Calculated properties

Crystal, Case, Method, Remark, Work function φ [eV]
VSnSe4, 2D slab, DFT (r2SCAN), -, 5.75
TiSe2, "2D slab, +1.2% biaxial strain in its plane", PW91, -, 5.42
Hf2VSe6, "2D slab, -2.4% biaxial strain in its plane", DFT (PBEsol), -, 5.28
NbWS2Se2, "sheet, +0.75% biaxial strain in its plane", DFT (PBE), doubtful, 5.31
Ge, 2D slab, hybrid DFT (HSE06), doubtful: this k-mesh is coarse for a metal, 5.19
LaCBr, sheet, DFT (r2SCAN), -, 4.69
Cd4SSeTe2, 2D slab, DFT (LDA), doubtful, 5.31
TaSSe, 2D slab, DFT (LDA), doubtful, 5.75
ZrTe5, "2D slab, +2.4% biaxial strain in its plane", DFT (r2SCAN), doubtful, 4.65
MnFeP2O6, 2D slab, DFT (PBEsol), -, 5.96
C, "2D slab, -0.5% biaxial strain in its plane", DFT (LDA), -, 4.61
WMoTe4, 2D slab, DFT (r2SCAN), -, 4.54
Ge2MoCrTe6, "2D slab, -2% biaxial strain in its plane", DFT (PBE), -, 4.80
CrTaSe4, 2D slab, DFT (PBE), -, 4.99
GeGa2Te4, "sheet, on the lattice of GeSb2Te4", DFT (PBEsol), -, 5.16
NbWSe4, "2D slab, on the lattice of NbWS4", WC, -, 5.40
HfTiSe2Te2, "sheet, +1% uniaxial strain along a shortest lattice vector", DFT (PBEsol), doubtful, 4.93
VSnS4, "2D slab, +1.5% biaxial strain in its plane", DFT (PBE), -, 6.15
Ge2MoCrSe6, sheet, DFT (PBE), not the ground state; doubtful, 5.02
TiSTe, "2D slab, +1.5% uniaxial strain in its plane, at right angles to a shortest lattice vector", DFT (PBEsol), -, 5.11
SnMoS4, sheet, DFT (PBE), -, 5.96
NbSSe, sheet, rSCAN, doubtful, 6.04
TaSe2, "2D slab, -1.2% biaxial strain in its plane", PBE+SOC, -, 5.32
TaO2, 2D slab, DFT (LDA), -, 7.14